Crystal & Symmetry & Case & Theory & Relative energy vs. the P3 ordering with 60% heteroatomic pairs [meV/atom] \\
\hline
CsLaPbF6 & P321 & P3 order with 40% unlike pairs & hybrid DFT (HSE06) & 4.977 \\